| Formula | Symmetry | Case | Theory | Remark | Result | experiment |
|---|---|---|---|---|---|---|
| Sc4Sr3O9 | R3, #146 | tin on the scandium site (site 2 of 4), 1 out of 8 | DFT (LDA) | doubtful: it includes the strain energy of another functional's geometry | substitution energy E_sub 6.74 eV | - |
| NaLiZnSe2 | C2/m | (010) surface, 8.1 Å film | AM05 | - | ionization potential (IP) 4.70 eV | - |
| wurtzite-stannite MnCu2GeS4 | - | neutral hydrogen interstitial, 32-atom simulation cell, with respect to the elemental phases | r2SCAN+rVV10 | - | defect formation enthalpy ΔHf 0.88 eV | - |
| hawleyite (cadmium(II) sulfide) | - | antimony on the cadmium site, 1 out of 16 | DFT-HSE06 | - | theoretical largest energy gap near the Fermi level 1.662 eV; theoretical energy gap between occupied and unoccupied states 0.000 eV | undoped CdS (β, zincblende, F-43m): band gap = 2.5 eV |
| Sr3TaGa2O9 | P-3m1 | neutral Sr vacancy (site 1 of 2), 30-atom cell, from the pure elements | optB88-vdW | doubtful: it includes the strain energy of another functional's geometry | defect formation enthalpy ΔHf 9.46 eV | - |
| Al12Cr | - | (001)-oriented film, thickness ~8 Å, Ga replacing the outermost Al atoms | DFT-HSE06 | - | spin polarization around the Fermi energy 21.03 % | - |
| Ga3PAs2 | P3m1, #156 | neutral phosphorus antisite on the gallium site (site 2 of 6), 36 atoms per supercell | DFT (LDA) | doubtful | total spin magnetic moment of the cell 0.064 μB; largest atomic spin magnetic moment 0.007 μB | - |
| W2Ca2N5 | C2/m, #12 | - | PET-MAD-S 1.6 (machine-learned potential) | - | min. optical phonon freq. at Γ (imag. as negative) -99.39 cm-1 | - |
| SiO2 | - | (10-11) film, about 14 Å thick, with Se for the outermost O | N12 | - | EA 4.42 eV | - |
| TiAg2 | P6/mmm | (10-11) surface, 6.7 Å film | DFT-PBEsol | - | E_surf 1.42 J/m2 | - |
| hexagonal InNi3 | - | silicon on the nickel site, 1 out of 18 | DFT-r2SCAN | - | electronic DOS in a window of about ±0.4 eV centered on the Fermi energy 0.862 states/eV per atom; largest atomic spin magnetic moment 0.000 μB | - |
| ordered Ge0.5Si0.5O2 | Cmmm, #65 | arsenic on the oxygen site (next to 2 Ge and 1 Si), 1 out of 32 | HISS | - | theoretical largest energy gap near the Fermi level 2.795 eV; theoretical energy gap between occupied and unoccupied states 2.795 eV; total spin magnetic moment of the cell 1 μB; largest atomic spin magnetic moment 0.404 μB | - |
| ordered Hf0.6Zr0.4S1.8Se0.2 | P3m1, #156 | phosphorus on the sulfur site (site 7 of 9), 1 out of 27 | rVV10 | doubtful | total spin magnetic moment of the cell 0.123 μB; largest atomic spin magnetic moment 0.035 μB | - |
| squaric acid (C2HO2) | - | - | r2SCAN+D3(BJ) | - | cell length a 6.073 Å; lattice constant b 5.105 Å; cell length c 6.085 Å | - |
| NbTaFeO6 | Cm, #8 | - | MACE-MPA-0 (machine-learned potential) | - | incompressibility 105 GPa | - |
| Be6SeS5 | P31m, #157 | - | PET-OMat-S+D3(BJ) (machine-learned potential) | - | formation enthalpy -0.97 eV/atom | - |
| ordered In0.5Ga0.5As0.5P0.5 | P1, #1 | - | DFT-PBEsol | - | theoretical band-gap energy 0.54 eV | - |
| B2 PdAl | Pm-3m | Nb substituting for Al, 1 in 16 | DFT-PBEsol | doubtful | substitution energy E_sub 2.31 eV | - |
| BaPdCl4 | Pbcn | (010) surface, 18.6 Å film | DFT-PBEsol | - | ionization potential (IP) 5.63 eV | - |
| HfZr4CN4 | Imm2 | - | PET-OMAD-S (machine-learned potential) | without LO-TO splitting | maximum zone-center phonon frequency (no LO-TO splitting) 595 cm-1 | - |
| AlW6Ta | P4/mmm, #123 | germanium on the aluminum site, 1 out of 4 | DFT-PBEsol | - | substitution energy E_sub 0.50 eV | - |
| V2HfCaO8 | I-4m2, #119 | - | DFT-PBEsol | - | incompressibility 150 GPa | - |
| Ti6Ir7Al16 | Fm-3m | neutral O interstitial, 29-atom cell | DFT-PBEsol | doubtful | electronic DOS in a window of about ±0.4 eV centered on the Fermi energy 0.478 states/eV per atom | - |
| Zn3Zr2(100) surface | Fdd2, #43 | 9.3 Å thick film | DFT-HSE06 | - | theoretical band-gap energy 0.00 eV | - |